Simulation summary

crystal & space group & system & functional & electron affinity [eV] \\
\hline
tin selenide (SnSe) & - & 2D sheet & HSE06 hybrid DFT & 3.19 \\
HfSiC2(11-20) slab & R3m & 6.6 Å film & HSE06@PBE & 2.61 \\